Computed values

At the r²SCAN+rVV10 level, Br3 Cl1 Cs2 Hg1 [Immm] shows a theoretical least direct gap of 2.42 eV and a theoretical band gap with spin-orbit coupling of 1.43 eV.

According to r2SCAN, Al1 Ge2 Sc1 [P4/mmm] has an absorption of a small sphere in water (400 to 700 nm) of 11 μm²/μm³ and an absorption of a small sphere in water (700 to 1350 nm) of 3.0 μm²/μm³.

According to r2SCAN, Ca2 Rh4 Sb3 Zn1 [P-4m2] has a width of hyperbolic range of 0.00 eV and a mean interband ε2 from 800 to 2500 nm of 33.

At the r2SCAN level, Bi2 Ni1 O6 Tc1 [P21/c] shows a mean spins with what they induce (Ni) of 1.87 μB and a mean spins with what they induce (Tc) of 2.87 μB.